DFT results

ωB97M-V/SMD//B3LYP-D4 predicts that the transition state in the aqueous cleavage of the W-O bond of WO2(OH)-OWO2OH (a cluster model of WO3) by OH⁻ (4 further explicit waters, etchant at 1 mol/L, hydrolysis; at this point: W-O breaks) has a WBI of the W–O bond to the leaving group of 0.07, an IAO charge on the central W atom of 2.07 e and a q_IAO(leaving O) of -0.84 e. ωB97M-V/SMD//B3LYP-D4 predicts that the second intermediate in the aqueous cleavage of the W-O bond of WO2(OH)-OWO2OH (a cluster model of WO3) by H2O2 (keeping its O-O bond) (3 further explicit waters, etchant at 1 mol/L, a path on which the metal first binds the new group; at this point: with the bond whole and a new group other than water on the metal) has a WBI of the W–O bond to the leaving group of 0.16, an IAO charge on the central W atom of 2.06 e and a q_IAO(leaving O) of -0.79 e.